Calculated properties

Crystal, Space group, Theory, Remark, ΔH_mix relative to Cs₂ThI₆ (Fm3̄m) and Cs₂ThBr₆ (Fm3̄m) [meV atom⁻¹]
tetragonal Cs₂ThI₂Br₄, "I4/mmm, no. 139", BEEF-vdW, doubtful: the cell and its end members may not have kept one structure, 2.506